Calculated properties

crystal, system, theory, remark, result
"Si-O bond cleavage in SiF-O by aqueous HF, at a vertex of the Si6O9 prism on the lateral edge between its two triangles, other vertices bearing H (SiO2 cluster model)", "3 additional explicit water molecules, 1 M etchant, associative pathway, not the lowest path found", r2SCAN-D4/SMD//B3LYP-D4, this method missed its lab check, "overall free-energy barrier ΔG‡ (25 °C, largest climb from the reactants or any earlier minimum) 53.9 kJ mol⁻¹"
cleavage of the W–O bond by aqueous OH⁻ in the WO2(OH)-OWO2OH cluster model of WO3, hydrolysis in 1 M etchant with 4 extra explicit solvent waters, LC-ωPBE-D3(BJ)/SMD//B3LYP-D4, "this method missed its lab check; the metal has fewer neighbors than in many solids, so may react far more easily than its film; the metal may hold too few waters; ωB97M-V's barriers on metals are below measured ones; forms with a further bridge, which can be much lower, were left out", "overall free-energy barrier ΔG‡ (25 °C, largest climb from the reactants or any earlier minimum) 45.0 kJ mol⁻¹; log10 of the pseudo-first-order Eyring rate constant per bond in s⁻¹ at 25 °C and 1 mol/L etchant 4.9"
Si–N bond cleavage in Si(OH)3-NHSiH3 (silicon nitride cluster model) via acid hydrolysis with aqueous H3O⁺, "1 extra explicit H2O, etchant concentration 1 mol/L, stepwise via adduct", ωB97M-V/C-PCM//B3LYP-D4, this method missed its lab check; with so few waters the barrier may be far off; ωB97M-V's Si-N barriers are far below those from measured etch rates, "overall free-energy barrier ΔG‡ (25 °C, largest climb from the reactants or any earlier minimum) 19.7 kJ mol⁻¹; log10 of the pseudo-first-order Eyring rate constant per bond in s⁻¹ at 25 °C and 1 mol/L etchant 9.3"
aqueous-phase Si–N bond scission by F⁻/NH4⁺ in the SiN_x model cluster Si(NH2)F2-NHSiH3, "associative mechanism, 3 additional explicit waters, preformed etchant complex at 1 mol/L", ωB97M-V/SMD//B3LYP-D4, "this method missed its lab check; probably overstates the barrier, as another protonated group would leave first; ωB97M-V's Si-N barriers are far below those from measured etch rates", "overall free-energy barrier ΔG‡ (25 °C, largest climb from the reactants or any earlier minimum) 28.3 kJ mol⁻¹; per-bond log10 TST rate (rate in s⁻¹) for 1 M preassociated etchant at T = 25 °C 7.8"
"Si–O bond scission in aqueous SiF3-OSi(OH)2F, a molecular model of SiO2, by H2O with the aid of H3PO4", "explicit solvation by 3 further H2O, 1 mol dm⁻³ etchant, by an associative mechanism", r2SCAN-D4/SMD//B3LYP-D4, "this method missed its lab check; rough, as its top isn't a saddle", maximum Gibbs energy rise from the reactants or any on- or off-path minimum to a later transition state at 25 °C 36.4 kJ mol⁻¹; log10 of the pseudo-first-order Eyring rate constant per bond in s⁻¹ at 25 °C and 1 mol/L etchant 6.4
the aqueous cleavage of the Si-O bond of Si(OSiH3)3-OH (a cluster model of SiO2) by OH⁻ with N(CH3)4⁺, "3 further explicit waters, etchant at 1 mol/L, its parts already together, associative path", r2SCAN-D4/SMD//B3LYP-D4, this method missed its lab check, "overall free-energy barrier ΔG‡ (25 °C, largest climb from the reactants or any earlier minimum) 65.7 kJ mol⁻¹; per-bond log10 TST rate (rate in s⁻¹) for 1 M preassociated etchant at T = 25 °C 1.3"
reaction of the F⁻ anion with the silicon nitride model compound SiF3-N(SiH3)2 to break the Si–N bond under aqueous conditions, "6 additional explicit water molecules, 1 M etchant, associative pathway, not the lowest path found", PBE0-D3(BJ)/SMD//B3LYP-D4, "this method missed its lab check; rough, as a constrained structure stands in for a saddle; ωB97M-V's Si-N barriers are far below those from measured etch rates", "overall free-energy barrier ΔG‡ (25 °C, largest climb from the reactants or any earlier minimum) 48.8 kJ mol⁻¹"
HCl-induced splitting of In(OH)F(H2O)-OIn(OH)2(H2O) (In2O3 model cluster) at its In–O bond under aqueous conditions, "route starting with metal binding of the new group, in 1 M pre-associated etchant with 3 extra explicit solvent waters", PBE0-D3(BJ)/SMD//B3LYP-D4, "this method missed its lab check; the metal has fewer neighbors than in many solids, so may react far more easily than its film; the metal may hold too few waters; ωB97M-V's barriers on metals are below measured ones; forms with a further bridge, which can be much lower, were left out", "overall free-energy barrier ΔG‡ (25 °C, largest climb from the reactants or any earlier minimum) 32.4 kJ mol⁻¹; per-bond log10 TST rate (rate in s⁻¹) for 1 M preassociated etchant at T = 25 °C 7.1"
cleavage of the Al–O bond by aqueous OH⁻ in the AlF2(H2O)-OAl(OH)2(H2O) cluster model of Al2O3, hydrolysis in 1 M etchant with 3 extra explicit solvent waters, PBE0-D3(BJ)/SMD//B3LYP-D4, "this method missed its lab check; the metal has fewer neighbors than in many solids, so may react far more easily than its film; the metal may hold too few waters; ωB97M-V's barriers on metals are below measured ones; forms with a further bridge, which can be much lower, were left out", "overall free-energy barrier ΔG‡ (25 °C, largest climb from the reactants or any earlier minimum) 10.5 kJ mol⁻¹; log10 of the pseudo-first-order Eyring rate constant per bond in s⁻¹ at 25 °C and 1 mol/L etchant 11.0"
attack of aqueous F⁻ on the oxide of SiGe (modeled by the Ge(OH)F2-OSiH3 cluster) with rupture of the Ge–O bond, "extra explicit H2O: 3, etchant: 1 M, path: second alternative to the lowest found, mechanism: associative", LC-ωPBE-D3(BJ)/SMD//B3LYP-D4, this method missed its lab check, "overall free-energy barrier ΔG‡ (25 °C, largest climb from the reactants or any earlier minimum) 34.9 kJ mol⁻¹"
the aqueous cleavage of the Si-N bond of Si(OH)3-NH2 (a cluster model of silicon nitride) by water (helped by H3PO4), "3 further explicit waters, etchant at 1 mol/L, associative path", ωB97M-V/C-PCM//B3LYP-D4, this method missed its lab check; another of the molecules may react from a side branch more easily; ωB97M-V's Si-N barriers are far below those from measured etch rates, "overall free-energy barrier ΔG‡ (25 °C, largest climb from the reactants or any earlier minimum) 38.9 kJ mol⁻¹; log10 of the pseudo-first-order Eyring rate constant per bond in s⁻¹ at 25 °C and 1 mol/L etchant 6.0"
"aqueous cleavage of the Si-H bond of Si(OH)-H on an edge of a ten-atom cage cut from silicon and capped with H, as on a (100) face (a cluster model of silicon) by HF with H3O⁺", "associative mechanism, 3 additional explicit waters, preformed etchant complex at 1 mol/L", LC-ωPBE-D3(BJ)/SMD//B3LYP-D4, this method missed its lab check, "overall free-energy barrier ΔG‡ (25 °C, largest climb from the reactants or any earlier minimum) 75.7 kJ mol⁻¹; per-bond log10 TST rate (rate in s⁻¹) for 1 M preassociated etchant at T = 25 °C -0.5"